Simulation summary

Compound; Symmetry; Case; Functional; Remark; Result
In3AlS6; Cm; -; DD-r2SCANH; -; computed band gap 1.88 eV
TaRh2In; Fm-3m, No. 225; -; MACE-MPA-0 (machine-learned potential); -; volume per atom 16.5 Å³ per atom
La2Sc3P4As; Imm2, No. 44; under biaxial strain of +0.8% in the (010) plane; r²SCAN; without LO-TO splitting; highest Γ-point phonon frequency 317 cm⁻¹
CdHgS2; I-42d, No. 122; -; evGW0@r2SCAN; -; computed band gap 1.12 eV
Cd5ZnS4Te2; Cm, No. 8; -; r²SCAN; -; enthalpy of formation -0.72 eV/atom
A15 Mo3Ir; -; +2% axial strain in the [111] direction; r²SCAN; -; "density of electronic states g(E) within roughly 0.2 eV on either side of the Fermi level 1.053 states/eV per atom; strain energy per atom 4.947 meV atom⁻¹; applied uniaxial stress (σ > 0 for tension) 5.014 GPa"
Be3MgSeTe3; R3m; -; GFN1-xTB (tight binding); -; volume per atom 21.8 Å³ per atom
Ti2RhPtGa2; P-6m2, No. 187; -; GGA-PBEsol; -; compression modulus 179 GPa